{"formula": "Ir", "sg": "Fm-3m, No. 225", "case": "free-standing 1.16 nm thick (100) film, 6 atomic layers, with 6.7 N atoms/nm² adsorbed in an ordered layer on the top face, 300 K, current along [001]", "xc": "PBEsol + non-self-consistent spin-orbit coupling on rescaled r²SCAN geometries", "remark": "not checked against measurements", "ballistic conductance per unit width at E − E_F = -0.2 eV [G₀/nm]": 17.8, "ballistic conductance per unit width at E − E_F = -0.1 eV [G₀/nm]": 17.1, "ballistic conductance per unit width at E − E_F = +0.1 eV [G₀/nm]": 17.5, "ballistic conductance per unit width at E − E_F = +0.2 eV [G₀/nm]": 17.2}
{"formula": "Co", "sg": "Fm-3m", "case": "free-standing 1 nm thick (111) film, 5 atomic layers, 300 K, current along [1-21]", "xc": "PBEsol", "remark": "not checked against measurements; a lower magnetic state may have been missed", "ballistic conductance per unit width [G₀/nm]": 17.7, "Sharvin conductance per unit area [×10¹⁵ S/m²]": 1.37, "conductance per unit cross section relative to bulk in the ballistic limit": 0.817, "conductivity normalised by its bulk value at the same constant τ": 0.795, "relative contribution of the majority spin channel to the total ballistic conductance [%]": 36}
{"formula": "Cu", "sg": "Fm-3m, No. 225", "case": "free-standing 3.1 nm thick (111) film, 15 atomic layers, with 9 H atoms/nm² adsorbed in an ordered layer on the top face, 300 K, current along [10-1]", "xc": "r²SCAN", "remark": "not checked against measurements", "ballistic conductance per unit width [G₀/nm]": 32.6, "Sharvin conductance per unit area [×10¹⁵ S/m²]": 0.817, "conductance per unit cross section relative to bulk in the ballistic limit": 0.695, "conductivity normalised by its bulk value at the same constant τ": 0.524, "ballistic conductance relative to the clean film along the same crystal direction": 0.700}
{"formula": "Al1 Ru1", "sg": "Pm-3m, No. 221", "case": "free-standing 0.75 nm thick (100) film, 5 atomic layers, both faces Al-terminated, with 5.6 O atoms/nm² adsorbed in an ordered layer on the top face, 300 K, current along [010]", "xc": "PBEsol on rescaled r²SCAN geometries", "remark": "not checked against measurements", "ballistic conductance per unit width at E − E_F = -0.2 eV [G₀/nm]": 5.55, "ballistic conductance per unit width at E − E_F = -0.1 eV [G₀/nm]": 5.95, "ballistic conductance per unit width at E − E_F = +0.1 eV [G₀/nm]": 4.57, "ballistic conductance per unit width at E − E_F = +0.2 eV [G₀/nm]": 3.87}
{"formula": "Si2 W1", "sg": "I4/mmm, No. 139", "case": "free-standing 0.68 nm thick (110) film, 3 atomic layers, with 5.6 Cl atoms/nm² adsorbed in an ordered layer on the top face, 300 K, current along [1-1-1]", "xc": "PBEsol on rescaled r²SCAN geometries", "remark": "not checked against measurements", "ballistic conductance per unit width at E − E_F = -0.2 eV [G₀/nm]": 3.54, "ballistic conductance per unit width at E − E_F = -0.1 eV [G₀/nm]": 5.41, "ballistic conductance per unit width at E − E_F = +0.1 eV [G₀/nm]": 4.55, "ballistic conductance per unit width at E − E_F = +0.2 eV [G₀/nm]": 3.97}
{"formula": "Ni1 Si1", "sg": "Pnma, No. 62", "case": "free-standing 1.79 nm thick (100) film, 28 atomic layers, both faces Si-terminated and cut 0.87 Å above the next Ni layer, 300 K, current along [001]", "xc": "r²SCAN", "remark": "not checked against measurements", "ballistic conductance per unit width at E − E_F = -0.2 eV [G₀/nm]": 6.80, "ballistic conductance per unit width at E − E_F = -0.1 eV [G₀/nm]": 8.05, "ballistic conductance per unit width at E − E_F = +0.1 eV [G₀/nm]": 8.47, "ballistic conductance per unit width at E − E_F = +0.2 eV [G₀/nm]": 7.75}
{"formula": "Nb", "sg": "Im-3m, No. 229", "case": "free-standing 3.05 nm thick (110) film, 13 atomic layers, 300 K, current along [1-1-1]", "xc": "r²SCAN", "remark": "not checked against measurements", "ballistic conductance per unit width [G₀/nm]": 58.3, "Sharvin conductance per unit area [×10¹⁵ S/m²]": 1.48, "conductance per unit cross section relative to bulk in the ballistic limit": 0.801, "conductivity normalised by its bulk value at the same constant τ": 0.666}
{"formula": "Rh", "sg": "Fm-3m", "case": "free-standing 1.1 nm thick (111) film, 5 atomic layers, with 8 Cl atoms/nm² adsorbed in an ordered layer on the top face, 300 K, current along [1-21]", "xc": "PBEsol on rescaled r²SCAN geometries", "remark": "not checked against measurements; the adsorbed atoms are so close that they probably repel and overlap", "ballistic conductance per unit width [G₀/nm]": 22.1, "Sharvin conductance per unit area [×10¹⁵ S/m²]": 1.57, "conductance per unit cross section relative to bulk in the ballistic limit": 0.675, "conductivity normalised by its bulk value at the same constant τ": 0.484}
{"formula": "Mo1 P1", "sg": "P-6m2, No. 187", "case": "free-standing 1.75 nm thick (0001) film, 11 atomic layers, both faces Mo-terminated, 300 K, current along [11-20]", "xc": "PBEsol + non-self-consistent spin-orbit coupling on rescaled r²SCAN geometries", "remark": "not checked against measurements", "ballistic conductance per unit width at E − E_F = -0.2 eV [G₀/nm]": 15.2, "ballistic conductance per unit width at E − E_F = -0.1 eV [G₀/nm]": 14.2, "ballistic conductance per unit width at E − E_F = +0.1 eV [G₀/nm]": 12.8, "ballistic conductance per unit width at E − E_F = +0.2 eV [G₀/nm]": 13.1}
{"formula": "MoSi2", "sg": "I4/mmm", "case": "free-standing 1.36 nm thick (110) film, 6 atomic layers, 300 K, current along [1-1-1]", "xc": "r²SCAN", "remark": "not checked against measurements", "ballistic conductance per unit width [G₀/nm]": 5.04, "Sharvin conductance per unit area [×10¹⁵ S/m²]": 0.287, "conductance per unit cross section relative to bulk in the ballistic limit": 2.12, "conductivity normalised by its bulk value at the same constant τ": 1.32}
{"formula": "Rh1 Si1", "sg": "P213, No. 198", "case": "free-standing 1.08 nm thick (111) film, 16 atomic layers, unlike faces with the top one Rh-terminated and cut 0.81 Å above the next Si layer, 300 K, current along [10-1]", "xc": "PBEsol on rescaled r²SCAN geometries", "remark": "not checked against measurements", "ballistic conductance per unit width [G₀/nm]": 2.90, "Sharvin conductance per unit area [×10¹⁵ S/m²]": 0.208, "conductance per unit cross section relative to bulk in the ballistic limit": 2.07, "conductivity normalised by its bulk value at the same constant τ": 0.966}
{"formula": "Al1 Co1", "sg": "Pm-3m, No. 221", "case": "free-standing 1.2 nm thick (110) film, 6 atomic layers, with 8.9 H atoms/nm² adsorbed in an ordered layer on the top face, 300 K, current along [1-10]", "xc": "r²SCAN on rescaled PBEsol geometries", "remark": "not checked against measurements", "ballistic conductance per unit width [G₀/nm]": 6.37, "Sharvin conductance per unit area [×10¹⁵ S/m²]": 0.412, "conductance per unit cross section relative to bulk in the ballistic limit": 1.09, "conductivity normalised by its bulk value at the same constant τ": 0.795, "ballistic conductance relative to the clean film along the same crystal direction": 0.971}